Simulation summary

Q: What does HISS give for the fluorine-on-oxygen substitutional defect in amorphous indium-gallium-zinc oxide (In:Ga:Zn molar ratio of 1:4:1) (at the oxygen site whose three bonds to gallium measured 1.83, 1.92 and 2.15 Å before defect formation) (remark: a learned potential made the glass; not checked against measurements; one site in one model)?
A: The reaction energy ΔE for V_O (charge 0) + ½F₂ → filled site (charge +1) with EF at the conduction band minimum (negative if favourable) is -3.83 eV and the reaction energy ΔE for V_O (charge +2) + ½F₂ → filled site (charge +1) with EF at the conduction band minimum (negative if favourable) is -4.91 eV.

Task: estimate the HSE06 (relaxed in HSE06) result for the nitrogen-on-oxygen substitutional defect in amorphous indium-gallium-zinc oxide (In:Ga:Zn molar ratio of 1:1:2) (3-fold O site, pre-defect distances 1.84/1.88 Å to Ga and 1.97 Å to Zn) (remark: a learned potential made the glass; not checked against measurements, and a related check on crystals missed; one site in one model).
Answer: reaction energy ΔE for V_O (charge 0) + ½N₂ → filled site (charge -1) with EF at the conduction band minimum (negative if favourable) -0.29 eV and reaction energy ΔE for V_O (charge +2) + ½N₂ → filled site (charge -1) with EF at the conduction band minimum (negative if favourable) 0.41 eV

Q: What does HISS give for a substitutional chlorine impurity (Cl_O) in low-density (5.53 g cm⁻³) amorphous InGaZnO₄ (site-averaged) (remark: a learned potential made the glass; not checked against measurements; the sites that gave a value needn't be typical)?
A: The reaction energy ΔE for V_O (charge 0) + ½Cl₂ → filled site (charge +1) with EF at the conduction band minimum (negative if favourable) is -1.66 eV and the reaction energy ΔE for V_O (charge +2) + ½Cl₂ → filled site (charge +1) with EF at the conduction band minimum (negative if favourable) is -2.52 eV.

Task: estimate the HSE06 result for N on O's site in amorphous In-Ga-Zn oxide (In:Ga:Zn = 4:2:3) (at an O site originally bonded to Ga at 1.83 Å, Zn at 2.03 Å, In at 2.18 Å) (remark: a learned potential made the glass; not checked against measurements, and a related check on crystals missed; one site in one model).
Answer: reaction energy ΔE for V_O (charge 0) + ½N₂ → filled site (charge -1) with EF at the conduction band minimum (negative if favourable) 0.16 eV and reaction energy ΔE for V_O (charge +2) + ½N₂ → filled site (charge -1) with EF at the conduction band minimum (negative if favourable) 0.19 eV

Q: What does r2SCAN give for Cl_O in amorphous In-Zn oxide (In:Zn = 1:1) (site-averaged) (remark: a learned potential made the glass; not checked against measurements; the sites that gave a value needn't be typical)?
A: The reaction energy ΔE for V_O (charge 0) + ½Cl₂ → filled site (charge +1) with EF at the conduction band minimum (negative if favourable) is -2.47 eV and the reaction energy ΔE for V_O (charge +2) + ½Cl₂ → filled site (charge +1) with EF at the conduction band minimum (negative if favourable) is -1.72 eV.

Q: What does HSE06 give for F_O in amorphous In-Zn oxide (In:Zn = 2:1) (site: O, original bond lengths: O–Zn 2.07 and 2.10 Å, O–In 2.17 and 2.32 Å) (remark: a learned potential made the glass; not checked against measurements; one site in one model)?
A: The reaction energy ΔE for V_O (charge +2) + ½F₂ → filled site (charge +1) with EF at the conduction band minimum (negative if favourable) is -3.91 eV.

Task: estimate the HSE06 result for Cl_O in amorphous In-Zn oxide (In:Zn = 1:2) (oxygen site, original nearest neighbors: Zn 1.88 Å, In 2.03 Å, In 2.05 Å) (remark: a learned potential made the glass; not checked against measurements; one site in one model; includes a lasting rearrangement of the glass).
Answer: reaction energy ΔE for V_O (charge 0) + ½Cl₂ → filled site (charge +1) with EF at the conduction band minimum (negative if favourable) -1.29 eV and reaction energy ΔE for V_O (charge +2) + ½Cl₂ → filled site (charge +1) with EF at the conduction band minimum (negative if favourable) -2.34 eV

Q: What does DD-PBE0 give for Cl_O in amorphous In-Ga oxide (In:Ga = 1:5) (at the oxygen site whose three bonds to gallium measured 1.84, 1.84 and 1.92 Å before defect formation) (remark: a learned potential made the glass; not checked against measurements; one site in one model; includes a lasting rearrangement of the glass)?
A: The reaction energy ΔE for V_O (charge 0) + ½Cl₂ → filled site (charge +1) with EF at the conduction band minimum (negative if favourable) is -0.89 eV and the reaction energy ΔE for V_O (charge +2) + ½Cl₂ → filled site (charge +1) with EF at the conduction band minimum (negative if favourable) is -3.64 eV.

Q: What does r2SCAN give for amorphous In₂O₃ with one O atom replaced by Cl (at the oxygen site whose three bonds to indium measured 2.09, 2.14 and 2.17 Å before defect formation) (remark: a learned potential made the glass; not checked against measurements; one site in one model)?
A: The reaction energy ΔE for V_O (charge +2) + ½Cl₂ → filled site (charge +1) with EF at the conduction band minimum (negative if favourable) is -0.81 eV.

Q: What does HISS give for N_O in amorphous In-Zn oxide (In:Zn = 1:3) (at the oxygen position bound to zinc at 1.98, 2.03 and 2.04 Å and to indium at 2.06 Å before defect formation) (remark: a learned potential made the glass; not checked against measurements, and a related check on crystals missed; one site in one model)?
A: The reaction energy ΔE for V_O (charge 0) + ½N₂ → filled site (charge -1) with EF at the conduction band minimum (negative if favourable) is 0.63 eV and the reaction energy ΔE for V_O (charge +2) + ½N₂ → filled site (charge -1) with EF at the conduction band minimum (negative if favourable) is 0.70 eV.

Task: estimate the r2SCAN result for the nitrogen-on-oxygen substitutional defect in amorphous indium-gallium-zinc oxide (In:Ga:Zn molar ratio of 3:2:1) (3-fold O site, pre-defect distances 1.85/1.88 Å to Ga and 2.20 Å to In) (remark: a learned potential made the glass; not checked against measurements, and a related check on crystals missed; one site in one model).
Answer: reaction energy ΔE for V_O (charge 0) + ½N₂ → filled site (charge -1) with EF at the conduction band minimum (negative if favourable) 0.20 eV and reaction energy ΔE for V_O (charge +2) + ½N₂ → filled site (charge -1) with EF at the conduction band minimum (negative if favourable) 1.33 eV

Q: What does HSE06 give for F_O in amorphous In-Ga oxide (In:Ga = 3:1) (site: O, original bond lengths: O–Ga 1.84 and 1.98 Å, O–In 2.24 and 2.43 Å) (remark: a learned potential made the glass; not checked against measurements; one site in one model)?
A: The reaction energy ΔE for V_O (charge 0) + ½F₂ → filled site (charge +1) with EF at the conduction band minimum (negative if favourable) is -4.76 eV and the reaction energy ΔE for V_O (charge +2) + ½F₂ → filled site (charge +1) with EF at the conduction band minimum (negative if favourable) is -3.75 eV.

Q: What does HSE06 give for the nitrogen-on-oxygen substitutional defect in amorphous indium-gallium-zinc oxide (In:Ga:Zn molar ratio of 1:1:4) (site: O, original bond lengths: O–Ga 1.84 and 1.88 Å, O–Zn 2.02 and 2.25 Å) (remark: a learned potential made the glass; not checked against measurements, and a related check on crystals missed; one site in one model; includes a lasting rearrangement of the glass)?
A: The reaction energy ΔE for V_O (charge 0) + ½N₂ → filled site (charge -1) with EF at the conduction band minimum (negative if favourable) is 0.15 eV and the reaction energy ΔE for V_O (charge +2) + ½N₂ → filled site (charge -1) with EF at the conduction band minimum (negative if favourable) is -0.11 eV.

Task: estimate the HSE06 (relaxed in HSE06) result for N on O's site in amorphous Ga-Zn oxide (Ga:Zn = 2:1) (at an O site originally bonded to Ga at 1.86 Å, Ga at 1.92 Å, Ga at 2.02 Å) (remark: a learned potential made the glass; not checked against measurements, and a related check on crystals missed; one site in one model).
Answer: reaction energy ΔE for V_O (charge 0) + ½N₂ → filled site (charge -1) with EF at the conduction band minimum (negative if favourable) -0.94 eV and reaction energy ΔE for V_O (charge +2) + ½N₂ → filled site (charge -1) with EF at the conduction band minimum (negative if favourable) -1.39 eV

Task: estimate the HSE06 result for N on O's site in amorphous In-Ga oxide (In:Ga = 1:2) (at an O site originally bonded to Ga at 1.88 Å, Ga at 1.94 Å, Ga at 2.03 Å, Ga at 2.07 Å) (remark: a learned potential made the glass; not checked against measurements, and a related check on crystals missed; one site in one model).
Answer: reaction energy ΔE for V_O (charge 0) + ½N₂ → filled site (charge -1) with EF at the conduction band minimum (negative if favourable) 0.31 eV and reaction energy ΔE for V_O (charge +2) + ½N₂ → filled site (charge -1) with EF at the conduction band minimum (negative if favourable) 0.00 eV

Q: What does HISS give for the fluorine-on-oxygen substitutional defect in amorphous indium-gallium-zinc oxide (In:Ga:Zn molar ratio of 2:1:2) (site-averaged) (remark: a learned potential made the glass; not checked against measurements; the sites that gave a value needn't be typical)?
A: The reaction energy ΔE for V_O (charge 0) + ½F₂ → filled site (charge +1) with EF at the conduction band minimum (negative if favourable) is -4.56 eV.